Calculations on a surface O atom (bonded to H and Zn; accepting an H bond from O; 0.6 Å above the adsorbate-free surface's top heavy atom) beside the adsorbed product of the step O-H* + HfCl4 → O-HfCl3* + HCl on hydroxylated (0001) surface of wurtzite ZnO with 5.6 bridging OH groups per nm² (surface concentration Γ = 0.92 nm⁻²) with r2SCAN on r2SCAN+rVV10 geometries (remark: the slab has an unscreened polarization field; the product may have lower forms) yield a Bader charge of O (ground state) of -1.26 e and a Bader charge of O (with the core hole, counting its charge) of -0.77 e.
With r2SCAN, we obtain for an oxygen–gallium divacancy (V_O–V_Ga) in monoclinic IGZO (InGaZnO₄) [P2/m, monoclinic] (Ga and Zn ordered in rows, charge -1, on the O site with 2 Ga at 1.88 to 2.15 Å and 2 Zn at 1.97 Å, atom: O with 1 Ga at 1.79 Å and 2 Zn at 1.88 to 2.02 Å, 2.2 Å from the defect) a Bader charge of O (ground state) of -1.26 e and a change in the Bader charge of O (from the perfect crystal) of 0.04 e.
With r2SCAN on r2SCAN+rVV10 geometries, we obtain for an O atom (bonded to Si and Ti of the surface; one of 2 alike) of reacted O3 (split into 3 × O (on Si and Ti)) on clean C54 TiSi₂(001) surface (surface concentration Γ = 0.64 nm⁻²) (remark: the thin slab distorts; the surface is metastable, as it has a lower form; other products may be lower) a Bader charge of O (ground state) of -1.44 e, a Bader charge of O (with the core hole, counting its charge) of -0.88 e, an adsorbate's gain of Bader electrons with the core hole (which overstates the charge transfer) of 0.48 and a range of the initial-state O 1s shifts over the like atoms (highest less lowest) of 0.07 eV.
With r2SCAN on r2SCAN+rVV10 geometries, we obtain for an O atom (in C6H18N3O3Sn; bonded to 2 O) of the adsorbed product of the step O-Sn(NMe2)3* + O3 → O-Sn(NMe2)2(NMeCH2-OOOH)* (earlier: Sn(NMe2)4 binds at O-H and loses NMe2 as HNMe2) on α-cristobalite SiO₂(101) with 4.9 Q³ silanols/nm² (surface concentration Γ = 0.61 nm⁻²) (remark: the product may have lower forms; less sure, as electrons probably drifted into a level that the hole pulls down) a Bader charge of O (with the core hole, counting its charge) of 0.00 e and an adsorbate's gain of Bader electrons with the core hole (which overstates the charge transfer) of 0.10.